At the PBEsol level, Ag2Fe2Rh8Al3Ga [I4/mmm] shows a volume of 14 Å3/atom.
At the r2SCAN level, Ta incorporated on the Ti sublattice in intermetallic TiW6 [No. 166] (1 in 4) shows a lattice parameter a of 4.479 Å, a c lattice constant of 19.22 Å, an average nearest-neighbor distance at the 8-coordinate dopant site of 2.761 Å and a lattice volume change on a per-atom basis of 0.521 %.
At the PBEsol level, Zn2Hg2S3Se [No. 6] shows a formation energy of -0.5 eV per atom.
According to HSE06, the (010) surface of Cs2TeO2F4 [C2/m] (6.3 Å film) has a γ_surf of 0.2 J/m^2.
According to r2SCAN, neptunium hexaboride (NpB6) [No. 123] has a maximum spin magnetic moment on a single atom of 3.920 Bohr magnetons.
According to r2SCAN, S incorporated on the F sublattice in MgTl2MnF6 (magnesium thallium manganese fluoride) [No. 225] (1 in 18) (remark: doubtful) has a ΔE_sub of 4.5 eV.
According to PBEsol, a (100)-oriented surface of intermetallic Ag3Cu [No. 129] (4.3 Å film) has a γ_surf of 1.3 J/m^2.
According to HSE06, chalcopyrite silver aluminium diselenide has a theoretical largest gap near EF of 2.323 eV and a theoretical electronic gap between occupied and empty levels of 2.323 eV. Measurements on it find a band gap of 2.55 eV (chalcopyrite).
At the PBEsol level, intermetallic ErAu4 [No. 87] shows a formation energy of -0.6 eV per atom.
According to TM, a (11-20)-oriented surface of TaMo3C2N2 [No. 187] (7.2 Å film) has an electronic DOS in a window of about ±0.2 eV centered on the Fermi energy of 0.477 states/eV per atom.
According to LDA, a sheet of CoO2 [R-3m] (4 layers) has an E_vac − EF of 7.9 eV.
According to r2SCAN, a (100)-oriented surface of SrNiSi3 (strontium nickel silicide) [No. 107] (10.4 Å film) has a γ_surf of 1.0 J/m^2.